First-principles data

YMgScSe4 (space group Imma) was studied in r2SCAN+rVV10, where its effective hole mass parallel to a equals 0.73 m_e, its hole effective mass along the c axis equals 0.93 m_e and its hole mass along the b-axis equals 1.2 m_e.

K2TeF6 (space group P42/mnm) was studied in r²SCAN, where its effective hole mass parallel to the ab plane equals 10 m_e and its hole effective mass along the c axis equals 24 m_e.

Within r2SCAN+U, monoclinic Li2VF5 (space group C2/c) is found to have a m_h at 3° to [100] of 26 m_e.

triclinic C17H15N3OS (space group P-1) was studied in r2SCAN+rVV10, where its hole effective mass at 12° from the normal to the bc plane equals 9.2 m_e, its m_h* at 4° from [01−1] equals 15 m_e and its m_h* at 19° from [111] equals 23 m_e.

tetragonal CsRbCa2Bi2 (space group P4mm) was studied in r2SCAN+rVV10, where its effective hole mass parallel to the ab plane equals 2.3 m_e and its hole effective mass along the c axis equals 14 m_e.

Within r2SCAN+rVV10, monoclinic CaHCl3 (space group P21/c) is found to have an effective hole mass along a direction tilted 5° from the normal to the a–b plane of 2.2 m_e, a hole mass along the b-axis of 3.5 m_e and a m_h at 5° to [100] of 5.2 m_e.

Within r2SCAN+U, monoclinic FeNbO4 (space group P2/c) is found to have a hole effective mass m_h* at 12° from [001] of 1.6 m_e, a hole effective mass at 12° from the normal to the bc plane of 2.2 m_e and a hole mass along the b-axis of 6.6 m_e.

Li2MnHf2Se6 (space group C2/m) was studied in r²SCAN, where its hole mass along the b-axis equals 1.5 m_e, its hole effective mass at 11° from the normal to the bc plane equals 1.9 m_e and its hole effective mass m_h* at 11° from [001] equals 7.1 m_e.

Within r2SCAN+rVV10, monoclinic C12H8Br2GeN2 (space group C2/c) is found to have a m_h* at 11° from [10−1] of 2.7 m_e and a m_h* at 13° from [101] of 9.2 m_e.

Within r²SCAN, YTiF7 (space group P21/c) is found to have a hole mass along the b-axis of 9.1 m_e.

Within r2SCAN+U, monoclinic BaTi8O16 (space group C2/c) is found to have a hole mass along the b-axis of 28 m_e.

Within r²SCAN, orthorhombic BaCl2·H2O (space group Pnma) is found to have an effective hole mass parallel to a of 1.5 m_e, a hole mass along the b-axis of 2.9 m_e and a hole effective mass along the c axis of 4.6 m_e.

Within r2SCAN+rVV10, triclinic C14H10F3NO (space group P-1) is found to have a m_h at 7° to [100] of 5.8 m_e and a hole effective mass at 8° from the b axis of 36 m_e.

orthorhombic K2NaNpO5 (space group Immm) was studied in r²SCAN, where its hole mass along the b-axis equals 2.1 m_e, its effective hole mass parallel to a equals 3.6 m_e and its hole effective mass along the c axis equals 13 m_e.

monoclinic Gd3NbO7 (space group Pc) was studied in r²SCAN, where its hole effective mass m_h* at 3° from [001] equals 3.0 m_e, its hole mass along the b-axis equals 7.5 m_e and its hole effective mass at 3° from the normal to the bc plane equals 19 m_e.

Within r²SCAN, hexagonal Na6BeS4 (space group P63mc) is found to have an effective hole mass parallel to the ab plane of 4.2 m_e and a hole effective mass along the c axis of 0.66 m_e.

tetragonal GaSb4F13 (space group I-4) was studied in r²SCAN, where its effective hole mass parallel to the ab plane equals 18 m_e and its hole effective mass along the c axis equals 20 m_e.

Ba2Nd2Cu2Ti2O11 (space group P4/mmm) was studied in r²SCAN, where its effective hole mass parallel to the ab plane equals 0.39 m_e.

Within r²SCAN, monoclinic Ba2Zn2As2O (space group C2/m) is found to have a hole mass along the b-axis of 0.26 m_e, an effective hole mass along a direction tilted 8° from the normal to the a–b plane of 1.2 m_e and a m_h at 8° to [100] of 2.2 m_e.

Within r²SCAN, 6H-perovskite Ba3YRu2O9 is found to have an effective hole mass parallel to the ab plane of 3.1 m_e.

Ce2PoO2 (space group I4/mmm) was studied in r²SCAN, where its effective hole mass parallel to the ab plane equals 4.7 m_e and its hole effective mass along the c axis equals 2.8 m_e.

Within r2SCAN+rVV10, monoclinic LaIn2AlS6 (space group C2/c) is found to have a hole effective mass at 12° from the normal to the bc plane of 0.84 m_e, a hole mass along the b-axis of 2.2 m_e and a hole effective mass m_h* at 12° from [001] of 3.1 m_e.

Within r2SCAN+rVV10, monoclinic C10H16N2O3S4 (space group C2/c) is found to have a hole mass along the b-axis of 15 m_e and a m_h* at 4° from [10−1] of 24 m_e.

Within r2SCAN+rVV10, orthorhombic CsLa2AgS4 (space group Cmcm) is found to have an effective hole mass parallel to a of 1.0 m_e, a hole effective mass along the c axis of 3.1 m_e and a hole mass along the b-axis of 5.4 m_e.

Within r²SCAN, triclinic Ca5Mo2N7 (space group P-1) is found to have a m_h at 4° to [100] of 2.6 m_e, a hole effective mass at 2° from the b axis of 6.2 m_e and an effective hole mass along a direction tilted 4° from the normal to the a–b plane of 22 m_e.

orthorhombic Cu3MoO5(SO4) (space group Pnma) was studied in r²SCAN, where its hole mass along the b-axis equals 1.1 m_e and its hole effective mass along the c axis equals 42 m_e.

CaHClF2 (space group P21/m) was studied in r²SCAN, where its effective hole mass parallel to a equals 1.1 m_e and its hole mass along the b-axis equals 1.4 m_e.

rhombohedral KTl2Np3O12 (space group R-3m) was studied in r²SCAN, where its effective hole mass parallel to the ab plane equals 1.9 m_e and its hole effective mass along the c axis equals 2.0 m_e.

Within r²SCAN, trigonal ZnMnSe2 (space group P3m1) is found to have an effective hole mass parallel to the ab plane of 3.2 m_e and a hole effective mass along the c axis of 1.7 m_e.

Li4In3RhO8 (space group R-3m) was studied in r²SCAN, where its effective hole mass parallel to the ab plane equals 10 m_e and its hole effective mass along the c axis equals 15 m_e.

Within r2SCAN+rVV10, triclinic C8H12N2O5 (space group P-1) is found to have a m_h* at 5° from [10−1] of 6.7 m_e and a hole effective mass at 16° from the normal to the ac plane of 25 m_e.

Within r²SCAN, AgAsF6 (space group R-3) is found to have a hole effective mass along the c axis of 19 m_e.